First-principles data

orthorhombic Cs₂Pt₃Se₄ (Fmmm, no. 69) | r2SCAN50 | computed E_g 4.75 eV